At the PBEsol level, AgIn (space group P-6m2) (+1% uniaxial deformation along [11-20]) shows a density of states within about 0.2 eV of the Fermi level of 0.288 states/eV per atom, an energy relative to the unstrained cell of 0.347 meV/atom and a uniaxial stress, positive in tension of 0.513 GPa.

According to PBEsol, samarium oxychloride (SmOCl) (space group P4/nmm) (-0.8% isotropic strain within the (110) plane) has a density of states within about 0.2 eV of the Fermi level of 2.377 states/eV per atom, a spin polarisation near the Fermi level of 100 %, a largest spin moment on one atom of 4.967 μB, an energy relative to the unstrained cell of 1.012 meV/atom and a mean in-plane stress, positive in tension of -1.256 GPa.

At the PBEsol level, Ca3TiCAs2 (space group P-6m2) (at 4 GPa) (remark: not the ground state) shows a density of states within about 0.2 eV of the Fermi level of 0.557 states/eV per atom, a spin polarisation near the Fermi level of 5.32 % and a largest spin moment on one atom of 0.838 μB.

At the revPBE level, Sn3Ge2Si (space group P3m1) shows a density of states within about 0.2 eV of the Fermi level of 0.144 states/eV per atom.

According to PBEsol, TiPt3Si4 (space group Pm) has a density of states within about 0.2 eV of the Fermi level of 0.574 states/eV per atom.

At the rev-vdW-DF2 level, AgAl (space group P-3m1) shows a density of states within about 0.2 eV of the Fermi level of 0.315 states/eV per atom.

According to r²SCAN, HfNbN2 (space group P-6m2) has a density of states within about 0.2 eV of the Fermi level of 0.333 states/eV per atom and a mean Fermi velocity of 4.648 10⁵ m/s.

At the PBEsol level, MnV (space group Pm-3m) shows a density of states within about 0.2 eV of the Fermi level of 0.360 states/eV per atom and a mean Fermi velocity of 5.078 10⁵ m/s.

According to LDA, Hf3ZrN2 (space group Amm2) (-1.2% uniaxial deformation along [001]) has a density of states within about 0.2 eV of the Fermi level of 0.445 states/eV per atom.

According to PBE, FeCoNi2B4 (space group Pm) (-3.6% uniaxial strain along [100], other dimensions held) has a density of states within about 0.2 eV of the Fermi level of 0.397 states/eV per atom, an energy relative to the unstrained cell of 17.11 meV/atom and a uniaxial stress, positive in tension of -20.19 GPa.

According to LDA, TiMoH (space group Amm2) has a density of states within about 0.2 eV of the Fermi level of 0.666 states/eV per atom and a mean Fermi velocity of 4.091 10⁵ m/s.

At the PBEsol level, Hf3CN2 (space group Immm) (cell parameters taken from Nb3CN2) shows a density of states within about 0.2 eV of the Fermi level of 0.243 states/eV per atom.